Computed values

1. diamond cubic silicon, pair made of the vacancy and a substitutional selenium dopant, charge 0, spin 1, about C3v symmetry, nucleus: Si with 4 Si at 2.36 Å, 3.96 Å from the atom with the most spin, mean of 3 alike: DD-PBE0 on HSE06 geometries (remark: the ground state is unsure; the isotropic part lacks core polarization) Fermi-contact hyperfine coupling a for silicon-29 -9.83 MHz, axial component b of the ²⁹Si hyperfine tensor (A∥ = a + 2b) -1.63 MHz
2. chlorine-terminated Si(001)-2×1 surface, neutral C atom on Si's site, cell cross-section 2.36 nm² parallel to the surface: r2SCAN+rVV10 average C-host bond distance d_avg (surface atomic layer) 1.98 Å, ⟨d(C–host)⟩ for C in atomic layer 2 1.98 Å, mean length of the C atom's bonds to the host (in the third atomic layer (between the dimer rows)) 2.02 Å, mean length of the C atom's bonds to the host (in the third atomic layer (under a dimer row)) 1.98 Å, mean length of the C atom's bonds to the host (in the fourth atomic layer (between the dimer rows)) 2.02 Å, mean length of the C atom's bonds to the host (in the fourth atomic layer (under a dimer row)) 1.98 Å
3. bare Ge(100), with buckled dimers (p(2×2)), Cl atom (bonded to Ge of the surface) of the adsorbed product of the step HfCl4 → HfCl3* + Cl*, coverage 0.78 per nm²: r2SCAN ΔSCF on r2SCAN+rVV10 geometries (remark: not checked against measurements; the product may have lower forms) Cl 2p3/2 core-level shift with respect to Hf-bound Cl in gaseous HfCl4 -3.19 eV, Cl 2p3/2 XPS shift due to initial-state effects, relative to Hf-bound Cl in HfCl4 vapor -1.05 eV, screening term in ΔEB(Cl 2p3/2) relative to Hf-bound Cl in HfCl4(g) -2.14 eV
4. gas-phase dissociative electron attachment e⁻ + Si(vinyl)F3 → SiF3⁻ + C2H3: B2GP-PLYP-D3(BJ)//ωB97X-D3(BJ) (remark: not checked against measurements) thermodynamic threshold energy at 0 K 2.28 eV
5. Si–N bond cleavage in Si(NH2)3-NHBH2 (a cluster model of SiBN) by HF together with H3O⁺ in aqueous solution, 1 M pre-complexed etchant, +3 explicit H2O, associative route: r2SCAN-D4/SMD//B3LYP-D4 (remark: this method missed its lab check; in ωB97M-V/SMD it lies below a neighboring minimum, so is no barrier from that side) G_rel of the 2nd TS (H transfer, 25 °C, reference: reactants at infinite separation) -56.7 kJ mol⁻¹
6. As in place of one Si atom 3.1 Å below the Ni-terminated δ-Ni2Si(100) surface, axes b < a < c: RPBE on rescaled rev-vdW-DF2 geometries (remark: the same calculation in rev-vdW-DF2 missed its lab check on pure metals; the clean slab may be magnetic; run without spin, though it may be magnetic) E_subst for As replacing Si, with μ(As) = E(AsH3, gas) − (3/2)E(H2, gas) and μ(Si) = E(solid Si) per atom 0.69 eV
7. isolated Tc⁰–Sn⁰ atom pair, lowest unrestricted SCF solution located: scalar-relativistic r2SCAN difference between the numbers of majority- and minority-spin electrons at 0.9 Å 1, difference between the numbers of majority- and minority-spin electrons at 1 Å 1, difference between the numbers of majority- and minority-spin electrons at 1.1 Å 1, difference between the numbers of majority- and minority-spin electrons at 1.2 Å 1, difference between the numbers of majority- and minority-spin electrons at 1.3 Å 1, difference between the numbers of majority- and minority-spin electrons at 1.4 Å 1
8. hydroxylated hexagonal La2O3(0001) at a coverage of 10.0 OH per nm², reaction O-H* + ZrCp(NMe2)3 → O-Zr(C5H5)(NMe2)2* + HNMe2 (first ligand exchange), cell cross-section 1.20 nm² parallel to the surface: RPBE//r2SCAN+rVV10 (remark: r2SCAN+rVV10 missed its lab check on barriers) activation energy from the adsorbed state 0.28 eV, apparent activation energy (TS relative to the separated reactants) 1.35 eV, backward barrier from the adsorbed products 0.92 eV, Ea,overall incl. desorption (largest energy increase from any state to a later one) 1.35 eV